SrZnO2 (100) surface (Pnma), 11.6 Å thick film / LDA / ionization potential 4.8 eV
KMnCl3 (100) surface (P4/mbm), 3.4 Å thick film / BEEF-vdW (remark: not the ground state) / ionization potential 5.2 eV